{"formula": "tetragonal TaW₃Mo₂", "sg": "P4/mmm", "xc": "r²SCAN+rVV10", "density of states within about 0.4 eV of the Fermi energy [states/eV per atom]": 0.423}
{"formula": "rhombohedral Au₃Cu₂", "sg": "R3̄m", "case": "point defect Pt_Au (next to 9 Au and 3 Cu), 1 in 21", "xc": "optB88-vdW", "density of states within about 0.4 eV of the Fermi energy [states/eV per atom]": 0.307}